- Co [Fm-3m], in shear on (111) along [1-10], other stresses relaxed: PBEsol bond length d of the most stretched Co–Co pair at a shear strain of 0% 2.452 Å, bond length d of the most stretched Co–Co pair at a shear strain of 1.4% 2.465 Å, bond length d of the most stretched Co–Co pair at a shear strain of 3.5% 2.486 Å, bond length d of the most stretched Co–Co pair at a shear strain of 7% 2.525 Å, bond length d of the most stretched Co–Co pair at a shear strain of 10.5% 2.567 Å, bond length d of the most stretched Co–Co pair at a shear strain of 12.2% 2.590 Å